Zr2Ti2SnSb (I4mm, #107) | r²SCAN+SOC | density of states within about 0.2 eV of the Fermi level 0.780 states/eV per atom
ZrV2CN2 (Imm2, #44) | HSE06 | density of states within about 0.2 eV of the Fermi level 0.408 states/eV per atom
Heusler ScCu2In, -2% biaxial strain parallel to (001) | r²SCAN+D3(BJ)-ATM+SOC | density of states within about 0.2 eV of the Fermi level 0.341 states/eV per atom | mean Fermi velocity 6.136 10⁵ m/s | energy relative to the unstrained cell 5.337 meV/atom | mean in-plane stress, positive in tension -2.655 GPa
CdZnGaAl2 (I4mm) | SCAN | density of states within about 0.2 eV of the Fermi level 0.228 states/eV per atom
Zr6In2N (Fm-3m, #225), same cell size and shape as Ti6In2N | HSE06 | density of states within about 0.2 eV of the Fermi level 0.810 states/eV per atom
TaMoVCrC2 (P4mm, #99), uniaxial strain ∥ [110]: +2% | MS2 | density of states within about 0.2 eV of the Fermi level 0.508 states/eV per atom
WInO4 (Cmmm, #65), (001) in-plane biaxial strain of +3%, no out-of-plane cell relaxation | HSE06 (remark: doubtful: the k-mesh, or the interpolation on it, may be too coarse) | density of states within about 0.2 eV of the Fermi level 0.094 states/eV per atom
BaZn2AgSi (I4mm, #107) | PBEsol | density of states within about 0.2 eV of the Fermi level 0.398 states/eV per atom | shear modulus (Hill average) 30.64 GPa | Young's modulus (Hill average) 79.49 GPa | elastic constant C11 114.5 GPa | elastic constant C12 27.06 GPa | elastic constant C13 53.36 GPa